Crystal; Space group; Case; Functional; Remark; Formation energy [eV]
ordered GaP0.2Sb0.8; I-4; neutral gallium on the phosphorus site (GaP), relative to the pure elements, supercell of 40 atoms; GGA-PBEsol; doubtful; 1.41
Mg2Cd3Zn3O8; Pm; neutral oxygen vacancy (VO) (site 2 of 8), relative to the pure elements, supercell of 32 atoms; GGA-PBEsol; -; 3.26
InGa6Sb7; P1; neutral gallium vacancy (VGa) (site 1 of 6), relative to the pure elements, supercell of 28 atoms; HSE; doubtful: it includes the strain energy of another functional's geometry; 2.86
SrCoSi; P4/nmm; neutral strontium vacancy (VSr), relative to the pure elements, supercell of 24 atoms; GGA-PBEsol; -; 2.52
Rh2PdSi2; P4/mbm; neutral carbon in an interstitial position (C_i), relative to the pure elements, supercell of 30 atoms; GGA-PBEsol; -; 3.25
Zr3Ni4Sb2As2; Fmm2; neutral nickel on the zirconium site (NiZr) (10-fold site), relative to the pure elements, supercell of 33 atoms; PET-OMat-S (machine-learned potential); -; 3.17
ordered Ta0.75Nb0.25Co3; P-6m2; neutral cobalt on the tantalum site (CoTa) (site 2 of 2), relative to the pure elements, supercell of 48 atoms; r²SCAN; doubtful: it includes the strain energy of another functional's geometry; -0.01
Y4Au3Al; Pmm2; neutral aluminum vacancy (VAl), relative to the pure elements, supercell of 32 atoms; HSE; doubtful: it includes the strain energy of another functional's geometry; 1.38
Zr2N2O; I4/mmm; neutral interstitial nitrogen (N_i), relative to the pure elements, supercell of 25 atoms; HSE; doubtful: it includes the strain energy of another functional's geometry; 2.80
ordered Sb2S1.5Se1.5; P2_1/m; neutral antimony vacancy (VSb) (next to 3 S and 3 Se), relative to the pure elements, supercell of 40 atoms; SevenNet-l3i5+D3(BJ) (machine-learned potential); -; 1.70
Cu2In2SiS6; Cc; neutral silicon vacancy (VSi), relative to the pure elements, supercell of 44 atoms; r2SCAN+rVV10; -; 3.53
MgMn2Cl6; C2/m; neutral magnesium vacancy (VMg), relative to the pure elements, supercell of 36 atoms; r²SCAN; "not the ground state; doubtful: it includes the strain energy of another functional's geometry"; 5.88
InBiO4; P2/c; neutral indium on the bismuth site (InBi), relative to the pure elements, supercell of 24 atoms; HSE; -; 1.33
ReTe2; -; neutral tellurium vacancy (VTe) (site 2 of 4) in a sheet, 36-site supercell, μ_Te at the Te-rich limit; HSE; -; 3.46
CaCr2B6; Immm; neutral boron vacancy (VB) (site 1 of 2), relative to the pure elements, supercell of 27 atoms; r²SCAN; -; 1.71
Al4HfZr2C6; R-3m; neutral Al-on-Hf antisite, 52-atom cell, from the pure elements; HSE; doubtful: it includes the strain energy of another functional's geometry; 4.43
YSc2Al3N6; P-3m1; neutral scandium on the yttrium site (ScY), relative to the pure elements, supercell of 48 atoms; BLYP; doubtful: it includes the strain energy of another functional's geometry; -1.44
Po2Bi2Se; R-3m; neutral Se-on-Bi antisite, 35-atom cell, from the pure elements; DFT-LDA; doubtful: it includes the strain energy of another functional's geometry; 1.29
GeSiCSn; I2_12_12_1; neutral silicon on the carbon site (SiC), relative to the pure elements, supercell of 32 atoms; PBEsol+D3(BJ); doubtful: it includes the strain energy of another functional's geometry; -0.33
Zr4N3; C2/m; neutral nitrogen vacancy (VN) (site 2 of 2), 42-site supercell, μ_Zr at the Zr-rich limit; r²SCAN; -; 0.03
Mg3GaAlN4; Cc; neutral Ga vacancy, 36-atom cell, from the pure elements; BEEF-vdW; doubtful: it includes the strain energy of another functional's geometry; 4.48
Ba3LaFe2O9; P-3m1; neutral iron vacancy (VFe), relative to the pure elements, supercell of 30 atoms; MS0; doubtful: it includes the strain energy of another functional's geometry; 6.78
MgScAu2; Fm-3m; neutral magnesium on the gold site (MgAu), relative to the pure elements, supercell of 64 atoms; PET-OMat-S (machine-learned potential); -; 1.17
SrMg2InGe; I4mm; neutral Sr vacancy, 25-atom cell, from the pure elements; WC; -; 3.09